First-principles data

[r2SCAN with HSE06 band edges] ZrSiO₄ [I4₁/amd, tetragonal], Ce-for-Zr substitution, each chemical potential set to the energy per atom of the pure element (remark: not checked against measurements): E_form (EF at midgap) = 0.92 eV, favored charge state for the Fermi level at the gap center = 0.00 e